Calculated properties

Q: What does r2SCAN+rVV10 give for the reaction Cl(g) → Cl(surface) on initially bare NiSi(010) surface (Pnma, shortest axis b) at an adsorbed Cl coverage of 10.6 nm⁻² (1.13 nm² surface cell) (remark: not checked against measurements; a rebuilt layer, which a real surface needn't reach; the starting surface has a lower form)?
A: The avg. reaction energy, zero to current coverage is -3.38 eV.

Q: What does HSE give for wurtzite AlN co-doped with Mg (33.3% of cation sites) and Ta (16.7% of cation sites) (zero pressure, one Al24Mg16Ta8N48 SQS, single-domain state) (remark: the same calculation in r2SCAN+rVV10 missed its lab check; functionals disagree widely)?
A: The thin-film piezoelectric coefficient d33,f along c, substrate-clamped is 21.16 pm/V.

Task: estimate the LAK on r2SCAN geometries result for an O atom (bonded to 2 In and 2 Zn; 2.39 Å from the defect) at interstitial H (charge -1; as a hydroxyl; nearest metals Ga at 2.4 Å, Zn at 2.5 Å, Zn at 2.5 Å, In at 2.5 Å and Zn at 2.6 Å) in amorphous mixed oxide of indium, gallium and zinc in the atomic proportions 2:1:3 (remark: such values missed their lab check; a learned potential made the glass; it may ionize in a larger cell; metals trap two of the electrons, and in HSE06 such forms are almost never as stable as charge +1; includes a lasting rearrangement of the glass).
Answer: oxygen-17 quadrupolar coupling C_Q 3.20 MHz

Q: What does optB88-vdW//r2SCAN+rVV10 give for the reaction C6H13S* → C6H13* + S* at a full inhibitor layer of hexanethiol (bound by HexSH → C6H13S* + ½ H2; 6.1 per nm²) on bare Cu(111) (1.48 nm² cell) (remark: r2SCAN+rVV10 missed its lab check on layers' densities and losses)?
A: The kinetic barrier is 1.40 eV.